We ran evGW0@r²SCAN on Ge2Sb2Se5 (Cm) (+0.5% uniaxial strain along [100]) (remark: doubtful: the gap is so narrow that the bands may be crossed or inverted) and found that its theoretical band gap is 0.1 eV. We ran LDA on cubic MnFeRhGe (F$\bar{4}$3m) (-0.8% biaxial strain parallel to (111)) and found that its orbital moment of the most magnetic element is 0.037 μB.